When an O atom (bonded to 1 Ga and 3 Zn; 2.82 Å from the defect) at an O vacancy (charge 0; the missing O was bonded to 2 Ga and 1 Zn; nearest metals Zn at 1.5 Å, Ga at 1.6 Å, Ga at 2.5 Å, Zn at 3.0 Å and Ga at 3.3 Å) in amorphous Ga-Zn-O with Ga:Zn = 1:1 is calculated with r2SCAN (remark: such values missed their lab check; a learned potential made the glass; the sign means little, as η is near 1), the nuclear quadrupole coupling constant C_Q of ¹⁷O is -1.31 MHz and the electric-field-gradient (EFG) asymmetry η is 0.98.

We ran HSE06 on r2SCAN geometries on an O atom (bonded to 3 In and 1 Ga; 2.75 Å from the defect) at interstitial H (charge -1; as H on metal; nearest metals In at 2.0 Å, In at 2.0 Å, Ga at 3.0 Å, Ga at 3.2 Å and In at 3.5 Å) in amorphous In-Ga-O with In:Ga = 2:1 (remark: such values missed their lab check; a learned potential made the glass; usually not the lowest form at this charge; includes a lasting rearrangement of the glass; the sign means little, as η is near 1) and found that its nuclear quadrupole coupling constant C_Q of ¹⁷O is -2.71 MHz.